Ir$_{2}$Mg$_{4}$LaCa (Amm2, #38) by r²SCAN -> field gradient's asymmetry (La) 0.36
Zn$_{3}$PtLa (Cmcm, #63) by r²SCAN -> field gradient's asymmetry (La) 0.29, field gradient Vzz (Pt) 35.1 ×10²¹ V/m², field gradient's asymmetry (Pt) 0.41